Simulation summary

formula  symmetry  system  theory  remark  result
TiSn2S2Te2Se2  C2/m  -  rev-vdW-DF2  -  density of states within about 0.4 eV of the Fermi level 0.398 states/eV per atom; energy of mixing from TiSn2S2Se4 and TiSn2S2Te4 in the C2/m structure 3.792 meV/atom
Ba<sub>2</sub>Nb<sub>5</sub>O<sub>9</sub>  P4/mmm, No. 123  W<sub>Nb</sub> center (5-fold site), 1 in 10  r2SCAN meta-GGA  doubtful  density of states within about 0.4 eV of the Fermi level 0.202 states/eV per atom
CuGaGe  F-43m  Al substituting for Ga, 1 in 8  LDA+SOC  -  density of states within about 0.4 eV of the Fermi level 0.337 states/eV per atom
Ir<sub>5</sub>Rh<sub>3</sub>  P4/mmm, No. 123  -  MN15-L  -  density of states within about 0.4 eV of the Fermi level 1.062 states/eV per atom
Y<sub>3</sub>ZrO  R-3m, No. 166  -  r²SCAN-L  -  density of states within about 0.4 eV of the Fermi level 1.201 states/eV per atom
NaOsO<sub>3</sub>  Pnma, No. 62  (100)-oriented surface, 8.0 Å film  HSE06 hybrid DFT  -  density of states within about 0.4 eV of the Fermi level 0.343 states/eV per atom
Nb<sub>2</sub>Cr<sub>3</sub>Al  R-3m, No. 166  neutral Al<sub>Nb</sub> center, 24-atom cell  DFT (PBEsol)  -  density of states within about 0.4 eV of the Fermi level 0.760 states/eV per atom
IrPtGe<sub>2</sub>  P2<sub>1</sub>/m, No. 11  neutral V<sub>Pt</sub> center, 32-atom cell  r2SCAN meta-GGA  -  density of states within about 0.4 eV of the Fermi level 0.217 states/eV per atom
V<sub>6</sub>PdAl  Pm-3, No. 200  -  DFT-LDA  -  density of states within about 0.4 eV of the Fermi level 1.357 states/eV per atom
Ga<sub>2</sub>Al<sub>2</sub>N<sub>3</sub>As  Cm, No. 8  neutral Al<sub>Ga</sub> center (site 4 of 4), 32-atom cell  DFT (PBEsol)  doubtful: it relaxed to a cell whose proportions differ from the given one's by over 8%  density of states within about 0.4 eV of the Fermi level 0.061 states/eV per atom
TiMoSiGe  Pmm2, No. 25  As<sub>Ge</sub> center, 1 in 8  OFR2  -  density of states within about 0.4 eV of the Fermi level 0.641 states/eV per atom
CsCl-type ruthenium monosilicide  -  In<sub>Si</sub> center, 1 in 16  HSE06 hybrid DFT  -  density of states within about 0.4 eV of the Fermi level 0.102 states/eV per atom
MoCo<sub>3</sub>Si<sub>5</sub>  I-4m2, No. 119  neutral Si<sub>Co</sub> center (next to 8 Si), 36-atom cell  HSE06 hybrid DFT  -  density of states within about 0.4 eV of the Fermi level 0.240 states/eV per atom
LaFeAl<sub>4</sub>  Pmma, No. 51  -  DFT (PBEsol)  -  density of states within about 0.4 eV of the Fermi level 0.588 states/eV per atom
InSb<sub>4</sub>Te<sub>7</sub>  P-3m1, No. 164  neutral In<sub>Sb</sub> center (site 1 of 2), 36-atom cell  DFT-LDA  -  density of states within about 0.4 eV of the Fermi level 0.248 states/eV per atom
ScTaRuIr  F-43m  neutral Ta vacancy, 32-atom cell  DFT-LDA  -  density of states within about 0.4 eV of the Fermi level 0.666 states/eV per atom